| Compound | Symmetry | Case | Theory | Remark | Result |
|---|---|---|---|---|---|
| Pb4SnSe5 | R-3m | Sb substituting for Sn, 1 in 4 | SG4 | - | calculated HOMO-LUMO energy gap ΔE$_{HL}$ 0.000 eV |
| SrAl$_{2}$P$_{2}$ | #194 | neutral Al-on-P antisite defect (AlP), 40-atom cell | r²SCAN | doubtful: the moment doesn't fit the electron count, so bands are partly filled on this k-mesh | calculated HOMO-LUMO energy gap ΔE$_{HL}$ 0.000 eV |
| Al2GaInSb4 | Amm2 | point defect V_Sb^0 (site 2 of 6), calculated in a cell of 32 atoms | LDA | - | calculated HOMO-LUMO energy gap ΔE$_{HL}$ 0.000 eV |
| RbCrCl$_{3}$ | #2 | neutral Cr vacancy (VCr) (4-fold site), 30-atom cell | HISS | not the ground state | calculated HOMO-LUMO energy gap ΔE$_{HL}$ 3.039 eV; total spin moment per cell 18 Bohr magnetons; largest atomic spin magnetic moment 3.618 Bohr magnetons |
| In$_{4}$P$_{3}$Sb | #1 | - | LDA | - | calculated HOMO-LUMO energy gap ΔE$_{HL}$ 0.015 eV |
| RbTl2InBr4 | P2/m | neutral Tl-on-Br antisite (next to 1 In, 2 Rb and 3 Tl), 32-atom cell | RS-DDH | - | calculated HOMO-LUMO energy gap ΔE$_{HL}$ 0.620 eV |
| NbTe4 | C2/c | Lu substituting for Nb, 1 in 8 | BEEF-vdW | - | calculated HOMO-LUMO energy gap ΔE$_{HL}$ 0.000 eV |
| Cu$_{2}$ZrSSeTe | #2 | As dopant on a Te site (AsTe), 1 in 4 | r²SCAN+SOC | - | calculated HOMO-LUMO energy gap ΔE$_{HL}$ 0.000 eV |
| In$_{5}$AlAs$_{4}$Sb$_{2}$ | #156 | - | SG4 | - | calculated HOMO-LUMO energy gap ΔE$_{HL}$ 0.000 eV |
| In$_{6}$N$_{5}$As | #8 | neutral H interstitial (H$_{i}$), 36-atom cell | HSE | - | calculated HOMO-LUMO energy gap ΔE$_{HL}$ 0.000 eV |
| Ca$_{2}$AgZn$_{2}$P$_{3}$ | #194 | neutral P-on-Zn antisite defect (PZn), 48-atom cell | r²SCAN | - | calculated HOMO-LUMO energy gap ΔE$_{HL}$ 0.000 eV |
| copper nitride (Cu$_{3}$N) | #221 | Ga dopant on a Cu site (GaCu), 1 in 24 | HSE | - | calculated HOMO-LUMO energy gap ΔE$_{HL}$ 0.195 eV |
| Cd2Hg2SeTe3 | Amm2 | Cl substituting for Te (site 2 of 2), 1 in 12 | PBEsol+D3 | - | calculated HOMO-LUMO energy gap ΔE$_{HL}$ 0.000 eV |
| Mg2Pb2SnS5 | R3m | I substituting for S (site 1 of 5), 1 in 15 | LDA | - | calculated HOMO-LUMO energy gap ΔE$_{HL}$ 0.000 eV |
| Ba$_{2}$LaRh | #129 | - | BEEF-vdW | - | calculated HOMO-LUMO energy gap ΔE$_{HL}$ 0.000 eV |
| europium(II) molybdate (EuMoO$_{4}$) | #15 | - | TASK | - | calculated HOMO-LUMO energy gap ΔE$_{HL}$ 0.000 eV |
| β-tellurium trioxide | - | Ta dopant on a Te site (TaTe), 25% Ta | RS-DDH | - | calculated HOMO-LUMO energy gap ΔE$_{HL}$ 0.000 eV; total spin moment per cell 1 Bohr magnetons; largest atomic spin magnetic moment 0.149 Bohr magnetons |
| In$_{2}$Ga$_{3}$As$_{2}$Sb$_{3}$ | #8 | - | LDA | doubtful: the k-points may have missed a band edge, or a crossing of bands | calculated HOMO-LUMO energy gap ΔE$_{HL}$ 0.113 eV |
| enargite-type copper selenophosphate | - | Bi dopant on a P site (BiP), 1 in 4 | HSE | - | calculated HOMO-LUMO energy gap ΔE$_{HL}$ 0.194 eV |
| Cd$_{3}$ZnSTe$_{3}$ | #38 | neutral Zn-on-Cd antisite defect (ZnCd) (next to 1 S and 3 Te), 32-atom cell | GGA-PBEsol | - | calculated HOMO-LUMO energy gap ΔE$_{HL}$ 0.000 eV |
| SnGeTe$_{2}$ | #6 | neutral Ge-on-Sn antisite defect (GeSn) (site 2 of 2), 32-atom cell | GGA-PBEsol | - | calculated HOMO-LUMO energy gap ΔE$_{HL}$ 0.183 eV |
| PtGeTe | #29 | neutral Pt-on-Ge antisite defect (PtGe), 24-atom cell | AM05 | - | calculated HOMO-LUMO energy gap ΔE$_{HL}$ 0.000 eV |
| BaSi2 | P4332 | Bi substituting for Si, 1 in 32 | MS-PBEl | doubtful: the moment doesn't fit the electron count, so bands are partly filled on this k-mesh | calculated HOMO-LUMO energy gap ΔE$_{HL}$ 0.000 eV |
| TiSiC2 | P-4m2 | neutral C vacancy (next to 2 Si and 2 Ti), 32-atom cell | HSE | - | calculated HOMO-LUMO energy gap ΔE$_{HL}$ 0.000 eV; largest atomic spin magnetic moment 0.000 Bohr magnetons |
| BeB$_{2}$C$_{2}$ | #59 | Al dopant on a B site (AlB) (site 3 of 3), 1 in 16 | LDA | - | calculated HOMO-LUMO energy gap ΔE$_{HL}$ 0.000 eV |
| zinc metasilicate (ZnSiO$_{3}$) | #72 | vanadium dopant on a Zn site, 1 in 8 | DD-PBE0 | - | calculated HOMO-LUMO energy gap ΔE$_{HL}$ 3.826 eV; total spin moment per cell 3 Bohr magnetons; largest atomic spin magnetic moment 2.304 Bohr magnetons |
| CaSn$_{4}$Se$_{5}$ | #71 | Sb dopant on a Sn site (SbSn) (site 2 of 2), 1 in 12 | optB86b-vdW | - | calculated HOMO-LUMO energy gap ΔE$_{HL}$ 0.000 eV |
| Ag2CoAlF7 | Imma, #74 | - | HSE | doubtful: two programs disagree under PBEsol | calculated HOMO-LUMO energy gap ΔE$_{HL}$ 3.098 eV |
| Sn$_{4}$Ge$_{5}$Si$_{7}$ | #156 | neutral Si vacancy (VSi) (site 2 of 7), 48-atom cell | HSE | - | calculated HOMO-LUMO energy gap ΔE$_{HL}$ 0.000 eV; largest atomic spin magnetic moment 0.000 Bohr magnetons |
| Ga$_{2}$BP$_{3}$ | #156 | neutral P vacancy (VP) (next to 1 B), 24-atom cell | revTPSS | - | calculated HOMO-LUMO energy gap ΔE$_{HL}$ 0.000 eV |
| In$_{7}$GaP$_{6}$Sb$_{2}$ | #8 | - | LDA | - | calculated HOMO-LUMO energy gap ΔE$_{HL}$ 0.064 eV |
| skippenite (Bi$_{2}$Se$_{2}$Te) | #166 | Re dopant on a Bi site (ReBi), 1 in 14 | OFR2 | - | calculated HOMO-LUMO energy gap ΔE$_{HL}$ 0.000 eV |